an extra W atom in amorphous SiO2, charge +3, mean over cells' lowest sites | r2SCAN (remark: this method missed its lab check; a learned potential made the glass) | d_min(W–X), X = any neighbouring atom 2.02 Å
an extra W atom in amorphous Si2N2O, charge +2, mean over cells' lowest sites | r2SCAN (remark: this method missed its lab check; a learned potential made the glass; the guest binds to a flaw of the glass in some cells) | d_min(W–X), X = any neighbouring atom 1.85 Å